DFT results

r2SCANh run on LiNb6O12 (P2_1/c) finished: calculated band gap = 0.60 eV
r²SCAN run on Fe4CoAs4 (I4/m) finished: magnetic moment = 1.29 μB/atom